## amorphous Si$_3$N$_4$ with 4.3 NH$_2$ and 4.3 NH per 100 Å² of surface, reaction Ru(tmm)(CO)3 → Ru(tmm)(CO)2* + CO (Ru(tmm)(CO)3 = tricarbonyl(trimethylenemethane)ruthenium) at a full inhibitor layer of butylamine (bound by BuNH2 → C4H11N*; 1.7 per nm²), 1.16 nm² supercell
r2SCAN+rVV10 results
remark: an unconfirmed saddle; one patch of a glass that a learned potential made; the reference layer relaxed to a lower form; the slab has a lower form
Bader charge of the reacting N atom at the transition state: -1.52 e
Bader charge of the reacting Ru atom at the transition state: 0.89 e
Bader charge of the reacting C atom at the transition state: 1.10 e

## AlN(0001) with 75% of the top-layer Al atoms terminated by NH$_2$ and 25% by NH$_3$, etch step *Al + *NH2 + HI(g) → *Al-I + NH3(g) (HI turning NH2 into NH3), 1.00 nm² surface cell
r2SCAN+rVV10 results
remark: the polar slab has an unscreened field; the saddle covers only a later part of the step; the saddle may be that of another motion; charges from the smooth valence density
Bader charge of the reacting N atom at the transition state: -1.54 e
Bader charge of the reacting I atom at the transition state: -0.72 e
Bader charge of the reacting H atom at the transition state: 0.47 e

## bare Ru(0001), reaction [C5H7N2]* + Ru(tmm)(CO)3 → [C5H7N2]Ru(tmm)(CO)2* + CO (Ru(tmm)(CO)3 = tricarbonyl(trimethylenemethane)ruthenium) at a full inhibitor layer of 1,3-dimethylimidazol-2-ylidene (bound by IMe → C5H7N2* + ½ H2; 3.8 per nm²), less one molecule per cell,, 1.57 nm² cell
r2SCAN+rVV10 results
Bader charge of the reacting N atom at the transition state: -1.30 e
Bader charge of the reacting Ru atom at the transition state: 0.82 e
Bader charge of the reacting C atom at the transition state: 0.40 e

## H-passivated GaN(0001), except at the reaction site, reaction GaCl3(g) + NH2* → NH(GaCl2)* + HCl(g) (exchange with a surface group; the two bonds swap partners) at a surface Ga atom, three out of four top-layer atoms carry H, as does an Ga next to the site, 1.05 nm² simulation cell
r2SCAN+rVV10 results
remark: the surface rearranged as it relaxed
Bader charge of the reacting N atom at the transition state: -1.39 e
Bader charge of the reacting H atom at the transition state: 0.45 e
Bader charge of the reacting Ga atom at the transition state: 1.61 e
Bader charge of the reacting Cl atom at the transition state: -0.62 e

## bare W(110), reaction aniline → NHPh* + H* (by N-H scission), 1.13 nm² cell
r2SCAN+rVV10 results
Bader charge of the reacting N atom at the transition state: -1.19 e
Bader charge of the reacting H atom at the transition state: 0.02 e

## a-HfO$_2$ with a surface OH coverage of 6.7 per nm², reaction O-H* + Hf(NMe2)4 → O-Hf(NMe2)3* + HNMe2 (Hf(NMe2)4 = tetrakis(dimethylamido)hafnium) at a full inhibitor layer of 2,2,6,6-tetramethyl-3,5-heptanedione (enol) (bound by Hthd + OH* → C11H19O2* + H2O; 1.7 per nm²), less one molecule per cell,, 1.19 nm² supercell
r2SCAN+rVV10 results
remark: one patch of a glass that a learned potential made
Bader charge of the reacting N atom at the transition state: -1.21 e

## a-Si$_2$N$_2$O with mixed termination (1.7 NH$_2$ + 3.4 OH + 3.4 NH per nm²), reaction N-H* + GeH4 → N-GeH3* + H2, 1.18 nm² supercell
r2SCAN+rVV10 results
remark: one patch of a glass that a learned potential made; the slab has a lower form
Bader charge of the reacting N atom at the transition state: -1.53 e
Bader charge of the reacting Ge atom at the transition state: 1.50 e

## a-SiO$_2$ with a surface OH coverage of 4.1 per nm², reaction [C7H17NO2Si]H* + MoCl5 → [C7H17NO2Si]MoCl4* + HCl at a full inhibitor layer of (3-aminopropyl)triethoxysilane (bound by APTES + H* → SiC7H18NO2* + C2H6O; 1.4 per nm²), 1.45 nm² supercell
r2SCAN+rVV10 results
remark: an unconfirmed saddle; one patch of a glass that a learned potential made; the slab has a lower form
Bader charge of the reacting N atom at the transition state: -1.18 e
Bader charge of the reacting H atom at the transition state: 0.39 e
Bader charge of the reacting Mo atom at the transition state: 2.13 e
Bader charge of the reacting Cl atom at the transition state: -0.44 e

## clean Mo(110) surface, reaction Mo(MeCp)(CO)2(NO) → O* + C8H7MoNO2* (Mo(MeCp)(CO)2(NO) = dicarbonyl(methylcyclopentadienyl)(nitrosyl)molybdenum) at a full inhibitor layer of acetylacetone (enol) (bound by Hacac → C5H7O2* + ½ H2; 3.3 per nm²), 1.54 nm² supercell
r2SCAN+rVV10 results
remark: the inhibitors move aside, over an unknown barrier
Bader charge of the reacting N atom at the transition state: -0.85 e
Bader charge of the reacting O atom at the transition state: -0.87 e

## clean Pt(111) surface, etch step NF3(g) → F (on 1 Pt) + NF2 (on 1 Pt) (NF3 breaking its N-F bond), 1.07 nm² surface cell
r2SCAN+rVV10 results
remark: its electronic state is in doubt
Bader charge of the reacting N atom at the transition state: 0.65 e
Bader charge of the reacting F atom at the transition state: -0.39 e

## otherwise adsorbate-free In$_{0.25}$Ga$_{0.75}$N(10-10) surface, reaction Mg(C5H5)2(g) + NH2* → NH(MgC5H5)* + C5H6(g) (exchange with a surface group; the two bonds swap partners) at a surface Ga atom, H on an adjacent N, 1.39 nm² surface cell
r2SCAN+rVV10 results
remark: crowded by its periodic images; one random arrangement of the alloy; the saddle covers only a later part of the step
Bader charge of the reacting N atom at the transition state: -1.57 e
Bader charge of the reacting H atom at the transition state: 0.21 e
Bader charge of the reacting Mg atom at the transition state: 1.70 e

## a-TiO$_2$ with a surface OH coverage of 4.1 per nm², reaction [C6H6N]* + Ru(tmm)(CO)3 → [C6H6N]Ru(tmm)(CO)2* + CO (Ru(tmm)(CO)3 = tricarbonyl(trimethylenemethane)ruthenium) at a full inhibitor layer of aniline (bound by aniline + OH* → C6H6N* + H2O; 2.7 per nm²), 1.46 nm² supercell
r2SCAN+rVV10 results
remark: an unconfirmed saddle; one patch of a glass that a learned potential made
Bader charge of the reacting N atom at the transition state: -1.27 e
Bader charge of the reacting Ru atom at the transition state: 0.86 e
Bader charge of the reacting C atom at the transition state: 1.11 e